Computed values

Q: What does HSE06 give for Al2Cu3Hf4Ir2Sn3Ta (No. 5)?
A: The computed band gap Eg is 0.57 eV.

Q: What does r2SCAN+rVV10 give for Cs5LiY6Se12 (P321)?
A: The computed band gap Eg is 2.22 eV.

Q: What does r2SCANh give for Be7CdGe8N16 (No. 1)?
A: The computed band gap Eg is 4.42 eV.

Q: What does r2SCAN give for MnO3Pb (No. 148)?
A: The computed band gap Eg is 2.16 eV.

Task: estimate the G0W0 with spin-orbit coupling result for Bi2Ca2O7 (No. 62).
Answer: computed band gap Eg 2.24 eV

Q: What does r2SCAN+rVV10 give for PbSe2Sr (No. 166)?
A: The computed band gap Eg is 1.85 eV.

Q: What does HSE06 give for Cs2Cu3GaS4 (No. 72)?
A: The computed band gap Eg is 2.77 eV.

Task: estimate the r2SCAN result for Sr10Mg9Si10 (P-4).
Answer: computed band gap Eg 0.00 eV